Computed values

clean W(110) surface, surface W atom (bonded to 10 W, and to 2 O of the adsorbate; 0.1 Å above the adsorbate-free surface's top heavy atom) beside reacted H2O2 (split into 2 × OH (on W)), surface coverage 0.88 nm⁻² by r²SCAN+rVV10 (remark: other products may be lower) => shortest bond length W-W 2.70 Å, longest bond length W-W 3.22 Å, bond length W-O (to the adsorbate) 2.25 Å